At the G0W0 from r2SCAN + r2SCAN relaxation energies level, O on As's site in luzonite Ga3AlAs4 in P-43m (an ordered alloy) (remark: not converged with the cell's size; not checked against measurements) shows a (1-/1+) defect level above the top of the valence band of 1.11 eV.

At the hybrid DFT (HSE06) level, a B interstitial defect (B_{i}) in zinc-blende GaP (remark: a charge may not be stable; a lower state may be missing; this method missed its lab check) shows a (1+/3+) defect level above the top of the valence band of 0.06 eV and a (1+/3+) defect level below the bottom of the conduction band of 2.20 eV.